Calculations on Cu1 Si1 Y1 (P6$_{3}$/mmc) with OFR2 yield a density of states within about 0.2 eV of the Fermi level of 0.455 states/eV per atom.

Calculations on Cd1 Pb3 S3 Se1 (R3m) with SevenNet-l3i5 (machine-learned potential) yield an elastic constant C44 of 27.17 GPa, a Poisson's ratio (Hill average) of 0.344, a longitudinal speed of sound in a polycrystal of 3.336 km/s, a transverse speed of sound in a polycrystal of 1.625 km/s and an elastic Debye temperature of 183.3 K.

With HSE06+D3, we obtain for C$_{6}$H$_{18}$Cl$_{4}$P$_{2}$Si (P2$_{1}$/c) (at a pressure of 2 GPa) a calculated smallest direct gap of 5.688 eV.

Calculations on Mn1 Ni2 Pt1 W2 (P4mm) with SOGGA yield a density of states within about 0.4 eV of the Fermi level of 0.909 states/eV per atom and a largest spin moment on one atom of 2.672 μB.

Calculations on Ag1 Co3 Cu4 (Cm) with SevenNet-0 (machine-learned potential) yield a volume of 12.4 Å³/atom.

With DFT (PBEsol), we obtain for Hf1 La2 O6 Pb1 (R3) (using the La$_{2}$PbTiO$_{6}$ cell parameters) an onset of strong absorption (10 per μm) of 3.267 eV, a reflectance at 589 nm of 18.00 %, a refractive index at 589 nm of 2.474, an extinction coefficient at 589 nm of 0.000, a refractive index at 193 nm of 2.322 and an extinction coefficient at 193 nm of 1.500.

With DFT (PBEsol), we obtain for InAl3PSb3 (R3m) (remark: doubtful: the gap is so narrow that the bands may be inverted) a hole mass (harmonic mean over directions) of 0.138 m_e.

With GLLB-SC, we obtain for Li8 O8 Pb1 Sn1 (Amm2) a hole mass (harmonic mean over directions) of 2.061 m_e.

With hybrid DFT (HSE06), we obtain for Al4 As1 N1 P2 (Pmm2) a calculated smallest direct gap of 1.533 eV.

With DFT (r2SCAN), we obtain for Ag5Cu3 (I4mm) (-1% uniaxial strain along [100]) a lattice constant c of 15.33 Å, a density of 10.03 g/cm³, a mean distance to the nearest neighbour of 2.662 Å, a shortest distance from Ag to its first shell of neighbours of 2.600 Å, a longest distance from Ag to its first shell of neighbours of 2.939 Å and a mean transverse strain of 0.412 %.

Calculations on VCoGe (P4/nmm) with DFT (PBEsol) yield a lowest optical phonon at the zone centre (negative if imaginary) of 118.6 cm⁻¹.

Calculations on O3 S1 (P2$_{1}$/c) with r2SCAN+D3(BJ) yield a median energy of the optical transitions of 11.61 eV.

With r2SCAN+D3(BJ), we obtain for C16H16N2Te4 (P-1) a volume of 12.3 Å³/atom.

With WC, we obtain for Co2 Si3 Ti1 Zr2 (Cmc2$_{1}$) (+2% (001) biaxial strain, out-of-plane dimension fixed) a density of states within about 0.4 eV of the Fermi level of 0.811 states/eV per atom.

Calculations on Ga5 H9 (I4mm) with TASK yield an onset of strong absorption (10 per μm) of 3.840 eV, a reflectance at 589 nm of 9.719 %, a refractive index at 589 nm of 1.906, an extinction coefficient at 589 nm of 0.000, a refractive index at 193 nm of 1.773 and an extinction coefficient at 193 nm of 1.001.

With DFT (LDA), we obtain for Au3 Cu1 La2 Pb4 (P$\bar{4}$m2) (using the La$_{2}$CuAu$_{3}$Sn$_{4}$ cell parameters) a calculated band gap of 0.00 eV.

Calculations on Ba1 O5 Sn2 (C2/m) with DFT (PBEsol) yield a hole mass (harmonic mean over directions) of 4.817 m_e.

With SCAN, we obtain for Cs3 Na3 Sb2 (P3m1) (remark: doubtful: it includes the strain energy of another functional's geometry) a formation energy of -0.46 eV/atom.

With r2SCAN+D3(BJ), we obtain for O4 Os1 (C2/c) (at a pressure of 1.5 GPa) an onset of strong absorption (10 per μm) of 3.551 eV, a reflectance at 589 nm of 18.36 %, a refractive index at 589 nm of 2.499, an extinction coefficient at 589 nm of 0.000, a refractive index at 193 nm of 2.183 and an extinction coefficient at 193 nm of 1.633.

With PBE0, we obtain for Cd1 Cu2 Se4 Si1 (I$\bar{4}$2m) a calculated band gap of 2.15 eV.

With PET-OMat-S (machine-learned potential), we obtain for Cu4 W1 (I4/m) (using the WNi$_{4}$ cell parameters) an elastic constant C11 of 308.6 GPa, an elastic constant C12 of 214.7 GPa, an elastic constant C13 of 288.1 GPa, an elastic constant C33 of 256.1 GPa and an elastic constant C44 of 97.89 GPa.

Calculations on Cd3 Pb2 Se1 Te4 (I4mm) (at a pressure of 3 GPa) with DFT (PBEsol) yield a volume of 27.3 Å³/atom.

With DFT (r2SCAN), we obtain for Hf2 Ru1 Sn2 Zr4 (Amm2) a density of states within about 0.2 eV of the Fermi level of 0.947 states/eV per atom, a shear modulus (Hill average) of 52.90 GPa, a Young's modulus (Hill average) of 138.2 GPa, a Poisson's ratio (Hill average) of 0.306, a longitudinal speed of sound in a polycrystal of 4.570 km/s and a transverse speed of sound in a polycrystal of 2.416 km/s.

Calculations on Mo8 Nb1 W2 (C2/m) ((010)-plane biaxial strain: -1.6%) with DFT (r2SCAN) yield a longest distance from Nb to its first shell of neighbours of 2.748 Å and a strain normal to the (010) plane of 1.075 %.

Calculations on Ta3PdPt2 (P4/mmm) with DFT (PBEsol) yield a lowest optical phonon at the zone centre (negative if imaginary) of 69.32 cm⁻¹.

Calculations on Au1 Fe4 Ta1 (F$\bar{4}$3m) with hybrid DFT (HSE06) yield a density of states within about 0.2 eV of the Fermi level of 0.238 states/eV per atom, a spin polarisation near the Fermi level of 5.79 % and a largest spin moment on one atom of 3.027 μB.

With DFT (PBEsol), we obtain for Co5Ge3 (Cmmm) (+1.2% biaxial strain in the (010) plane) a lattice constant a of 6.564 Å, a lattice constant b of 7.431 Å, a lattice constant c of 3.740 Å, a density of 9.331 g/cm³, a mean distance to the nearest neighbour of 2.403 Å and a shortest distance from Co to its first shell of neighbours of 2.332 Å.

With hybrid DFT (HSE06), we obtain for Al4 As1 P1 Sb2 (I$\bar{4}$2m) a calculated band gap of 1.60 eV.

With DFT (LDA), we obtain for SnVMoS6 (P3m1) a density of states within about 0.2 eV of the Fermi level of 0.356 states/eV per atom, a spin polarisation near the Fermi level of 17.42 % and a largest spin moment on one atom of 0.833 μB.

With DSH, we obtain for C1 O2 (Pa$\bar{3}$) ([110] axis strained by +3%, remaining dimensions unchanged) a calculated band gap of 12.35 eV.

With DFT (r2SCAN), we obtain for Cu5 Ga1 Zn2 (I4/mmm) a density of states within about 0.2 eV of the Fermi level of 0.269 states/eV per atom.

With PET-OMat-S (machine-learned potential), we obtain for CrAs2 (Cmc21) a bulk modulus of 123 GPa.